Calculated properties

Cu7Ge [Fm-3m], interstitial zinc atom by r²SCAN (remark: with one Cu atom pushed out of its site, sensitive to the k-mesh, with the framework broken) → single-atom zinc binding energy in the host -2.82 eV
Ca2PdIn8 [P4/mmm], interstitial zinc atom by r²SCAN (remark: with the framework broken) → single-atom zinc binding energy in the host -0.24 eV
pyrite platinum dinitride, interstitial zinc atom by r²SCAN → single-atom zinc binding energy in the host -9.41 eV, insertion voltage for a single Zn atom -4.70 V, effective volume of one added zinc atom 22.4 Å³, change in total magnetic moment of the cell on adding one Zn atom 1.86 Bohr magnetons
MgMo2O7 (magnesium dimolybdate) [P21/c], interstitial zinc atom by r²SCAN (remark: with the framework broken) → single-atom zinc binding energy in the host -0.94 eV
Ba4AlSi3 [Pmm2], interstitial Zn by r²SCAN → single-atom zinc binding energy in the host -0.72 eV, insertion voltage for a single Zn atom -0.36 V, effective volume of one added zinc atom 19.3 Å³, change in total magnetic moment of the cell on adding one Zn atom -3.34 Bohr magnetons
Zr3TiN4 [R-3m], interstitial zinc atom by r²SCAN → single-atom zinc binding energy in the host -6.63 eV, insertion voltage for a single Zn atom -3.31 V, effective volume of one added zinc atom 19.6 Å³, change in total magnetic moment of the cell on adding one Zn atom 0.00 Bohr magnetons
epsilon-Ag3Sn [Pmmn], interstitial zinc atom by r²SCAN → single-atom zinc binding energy in the host -1.62 eV, insertion voltage for a single Zn atom -0.81 V, effective volume of one added zinc atom 26.9 Å³, change in total magnetic moment of the cell on adding one Zn atom 0.00 Bohr magnetons
Tb4Pb2C [I4/mmm], interstitial zinc atom by r²SCAN (remark: 4f moments left out) → single-atom zinc binding energy in the host -0.47 eV, insertion voltage for a single Zn atom -0.24 V, effective volume of one added zinc atom 6.2 Å³, change in total magnetic moment of the cell on adding one Zn atom 0.00 Bohr magnetons
Zr5CN4 [R-3m], interstitial zinc atom by r²SCAN → single-atom zinc binding energy in the host -7.09 eV, insertion voltage for a single Zn atom -3.54 V, effective volume of one added zinc atom 16.2 Å³, change in total magnetic moment of the cell on adding one Zn atom 0.00 Bohr magnetons
Mg4Te3S [Pmm2], interstitial zinc atom by r2SCAN+rVV10 → single-atom zinc binding energy in the host -1.76 eV, insertion voltage for a single Zn atom -0.88 V, effective volume of one added zinc atom 13.3 Å³, change in total magnetic moment of the cell on adding one Zn atom 0.00 Bohr magnetons